First-principles data

crystal, symmetry, method, result
NaAg2TcF8, P2/m, r²SCAN+rVV10 shifted to the HSE06 gap, refractive index at long wavelengths 2.46; electronic permittivity 6.04; refractive index at 589 nm 1.19; birefringence at long wavelengths 1.752; birefringence at 589 nm 1.007; onset of direct absorption at 1 per μm 0.89 eV
Rb(H2SO4)(HSO4), P21/c, r²SCAN shifted to the HSE06 gap, refractive index at long wavelengths 1.52; electronic permittivity 2.30; refractive index at 589 nm 1.53; birefringence at long wavelengths 0.041; birefringence at 589 nm 0.042; Abbe number 88
Sn5Se4, P21/c, r²SCAN+rVV10 shifted to the HSE06 gap, refractive index at long wavelengths 4.48; electronic permittivity 20.1; refractive index at 589 nm 3.71; birefringence at long wavelengths 0.142; birefringence at 589 nm 0.162; onset of direct absorption at 1 per μm 0.80 eV
Al2TiI6Br2, C2/m, r²SCAN+U+rVV10 shifted to the HSE06 gap, refractive index at long wavelengths 1.97; electronic permittivity 3.86; refractive index at 589 nm 2.03; birefringence at long wavelengths 0.065; birefringence at 589 nm 0.073; Abbe number 22